DFT results

Compound	Space group	Method	Result
EuH2	Pnma	PBE	energy of formation -0.58 eV per atom
Ac2 Ba1 O4	#194	r²SCAN	volume 19.4 Å³ per atom